Q: What does PBEsol give for TiSiO$_4$ (P6$_3$mc)?
A: The volume is 20.6 Å³ per atom.

Task: estimate the PBE result for YSc$_2$N$_3$ (P$\bar{3}$m1).
Answer: energy of formation -1.81 eV per atom